| Crystal | System | Theory | Result |
|---|---|---|---|
| first-order saddle point along the gas-phase silylation pathway from SiH(CH3)3 + SiH4 to CH3Si(CH3)2SiH3 + H2 | singlet reaction channel | ωB97X-D3(BJ) | H-Si distance (shorter breaking bond) 1.80 Å; H-Si Mayer bond order (shorter breaking bond) 0.45; H-Si distance (longer breaking bond) 1.93 Å; H-Si Mayer bond order (longer breaking bond) 0.34; Si-Si distance (forming bond) 2.79 Å; Si-Si Mayer bond order (forming bond) 0.50 |
| gas-phase transition state en route from OsO4 and SiH4 to the addition product OsO2(SiH3O)(OH) | singlet reaction channel | ωB97X-D3(BJ) | H-Si distance (breaking bond) 1.63 Å; H-Si Mayer bond order (breaking bond) 0.62; H-O distance (forming bond) 1.44 Å; H-O Mayer bond order (forming bond) 0.26; Si-O distance (forming bond) 2.27 Å; Si-O Mayer bond order (forming bond) 0.33 |
| the gas-phase addition Nb((CH3)3CN)(N(CH3)2)3 + SiH4 → Nb((CH3)3CNH)(N(CH3)2)3(SiH3) | - | ωB97X-D3(BJ) | H-Si distance (broken bond, in the product) 2.64 Å; H-Si Mayer bond order (broken bond, in the product) 0.00; Nb-Si distance (new bond in the product) 2.59 Å; Nb-Si Mayer bond order (new bond in the product) 0.96; H-N distance (new bond in the product) 1.01 Å; H-N Mayer bond order (new bond in the product) 0.95 |